Computed values

Within LAK on r²SCAN geometries, a Ga atom (bonded to 5 O; 3.27 Å from the defect) at an O vacancy holding two H (charge 0; as two H on metals; the missing O was bonded to 3 In and 1 Zn; nearest metals In at 2.1 Å, In at 2.3 Å, Zn at 2.3 Å, In at 2.4 Å and Zn at 2.9 Å) in amorphous InGaZnO4 (a-InGaZnO4) (remark: such values missed their lab check; a learned potential made the glass; includes a lasting rearrangement of the glass) is found to have a C_Q (e²qQ/h) of ⁷¹Ga of -21.5 MHz.